Calculated properties

cubic Cu4AuZr (F-43m, No. 216), -1.6% (111) biaxial strain; r2SCAN meta-GGA; min. optical phonon freq. at Γ (imag. as negative) 106.8 cm^-1
trigonal Al2Ga4As5Sb (P3m1, No. 156); DFT (PBEsol); K0 65 GPa
monoclinic Sn2CdFeSbAs3 (Cm, No. 8); PET-OMat-S (machine-learned potential) (remark: not the ground state); heat of formation 0.04 eV/atom
tetragonal ordered CdGe0.5Si0.5As2 (I-4, No. 82), at a pressure of 3 GPa; PET-OMat-S (machine-learned potential); min. optical phonon freq. at Γ (imag. as negative) 36.23 cm^-1
monoclinic CrCoCu2O4 (C2/m, No. 12), -1.2% (001) biaxial strain; r2SCAN meta-GGA; magnetic moment per atom 0.00 μB per atom
CuAl2-type In2Ag; PET-MAD-S 1.6 (machine-learned potential); heat of formation -0.04 eV/atom
trigonal Li2GeF6 (P-31m, No. 162); DFT-LDA; mean electronic dielectric constant ε∞ 2.185; zero-frequency electronic refractive index (directional average) 1.478; optical birefringence (extraordinary minus ordinary) 0.001
orthorhombic FeO (Cmcm, No. 63); DFT (PBEsol) (remark: doubtful: the cell's symmetry or starting geometry may have kept it from a lower structure); nearest-neighbor distance averaged over all atoms 1.965 Å; average distance from the Fe site to its 4 nearest neighbors 2.026 Å